First-principles data

monoclinic Hf2SSe3 (space group #6), 2D form, 3 layers thick
functional: r²SCAN+rVV10
harmonic average of the effective mass of holes over crystal directions: 0.210 mₑ